Within binary-encounter-Bethe (BEB) theory on Hartree-Fock orbitals with an ωB97M-V threshold, gaseous SnMe3(CH2SiMe3) (name: trimethyl(trimethylsilylmethyl)tin) (remark: this method missed its lab check) is found to have a total electron ionization (EI) cross-section maximum of 27.4 Å².

Within binary-encounter-Bethe (BEB) theory on Hartree-Fock orbitals with an ωB97M-V threshold, gaseous BF(OH)2 (name: fluorodihydroxyborane) (remark: this method missed its lab check) is found to have a total electron ionization (EI) cross-section maximum of 5.66 Å².

Within binary-encounter-Bethe (BEB) theory on G0W0 levels//ωB97X-D3(BJ), gaseous IrMeF (name: fluoro(methyl)iridium) (remark: not checked against measurements; a ground state's spin is unsure) is found to have a total electron ionization (EI) cross-section maximum of 11.2 Å² and an energy of the electron-impact ionisation cross-section maximum of 80 eV.

gaseous MgCp(SiMe3) (name: (cyclopentadienyl)(trimethylsilyl)magnesium) was studied in binary-encounter-Bethe (BEB) theory on Hartree-Fock orbitals with an ωB97M-V threshold (remark: this method missed its lab check), where its total electron ionization (EI) cross-section maximum equals 26.1 Å².

gaseous SnH3(tBu) (name: (tert-butyl)trihydridotin) was studied in binary-encounter-Bethe (BEB) theory on Hartree-Fock orbitals with an ωB97M-V threshold (remark: this method missed its lab check), where its total electron ionization (EI) cross-section maximum equals 15.7 Å².

Within binary-encounter-Bethe (BEB) theory on Hartree-Fock orbitals with an ωB97M-V threshold, gaseous PbS2 (name: lead disulfide) (remark: this method missed its lab check; too low, as an outer core shell is left out) is found to have a total electron ionization (EI) cross-section maximum of 11.6 Å².

Within binary-encounter-Bethe (BEB) theory on G0W0 levels//ωB97X-D3(BJ), gaseous MoEtCl3 (name: trichloro(ethyl)molybdenum) (remark: not checked against measurements) is found to have a total electron ionization (EI) cross-section maximum of 21.5 Å² and an energy of the electron-impact ionisation cross-section maximum of 70 eV.

gaseous B(OH) (name: hydroxoboron) was studied in binary-encounter-Bethe (BEB) theory on Hartree-Fock orbitals with an ωB97M-V threshold (remark: this method missed its lab check), where its total electron ionization (EI) cross-section maximum equals 3.63 Å².

gaseous CrO2(OEt)2 (name: diethoxodioxochromium) was studied in binary-encounter-Bethe (BEB) theory on G0W0 levels//ωB97X-D3(BJ) (remark: not checked against measurements), where its total electron ionization (EI) cross-section maximum equals 21.1 Å² and its energy of the electron-impact ionisation cross-section maximum equals 87 eV.

Within binary-encounter-Bethe (BEB) theory on Hartree-Fock orbitals with an ωB97M-V threshold, gaseous ZnMe(NSi2H6) (name: (disilylamido)(methyl)zinc) (remark: this method missed its lab check) is found to have a total electron ionization (EI) cross-section maximum of 15.4 Å².

gaseous TeH (name: tellurium monohydride) was studied in binary-encounter-Bethe (BEB) theory on G0W0 levels//ωB97X-D3(BJ) (remark: this method missed its lab check), where its total electron ionization (EI) cross-section maximum equals 6.27 Å².

Within binary-encounter-Bethe (BEB) theory on G0W0 levels//ωB97X-D3(BJ), gaseous Sn(vinyl)2 (name: divinyltin) (remark: this method missed its lab check) is found to have a total electron ionization (EI) cross-section maximum of 15.5 Å².

Within binary-encounter-Bethe (BEB) theory on G0W0 levels//ωB97X-D3(BJ), gaseous TaBr4 (name: tantalum tetrabromide) (remark: not checked against measurements) is found to have a total electron ionization (EI) cross-section maximum of 21.8 Å² and an energy of the electron-impact ionisation cross-section maximum of 61 eV.

gaseous SbI (name: antimony monoiodide) was studied in binary-encounter-Bethe (BEB) theory on G0W0 levels//ωB97X-D3(BJ) (remark: this method missed its lab check), where its total electron ionization (EI) cross-section maximum equals 11.1 Å².

gaseous (CH2SiH2)3 (name: 1,3,5-trisilacyclohexane) was studied in binary-encounter-Bethe (BEB) theory on G0W0 levels//ωB97X-D3(BJ) (remark: this method missed its lab check), where its total electron ionization (EI) cross-section maximum equals 21.0 Å².

gaseous InH2Et (name: ethyldihydridoindium) was studied in binary-encounter-Bethe (BEB) theory on Hartree-Fock orbitals with an ωB97M-V threshold (remark: this method missed its lab check), where its total electron ionization (EI) cross-section maximum equals 10.6 Å².